First-principles data

Ir2AuZn3 in Cmmm, No. 65 by optB86b-vdW (remark: doubtful: it includes the strain energy of another functional's geometry) -> formation energy -0.19 eV per atom
Ba2SnBiO6 in Fm-3m, No. 225 by TPSS -> density of states within about 0.2 eV of the Fermi level 0.112 states/eV per atom
CsKPdC2 in P3m1, No. 156 by HSE06 (remark: without LO-TO splitting) -> highest zone-center phonon 1911 cm⁻¹
Cu5Ga in Cmmm, No. 65, +2% biaxial strain parallel to (001) by HSE06 (remark: without LO-TO splitting) -> highest zone-center phonon 224 cm⁻¹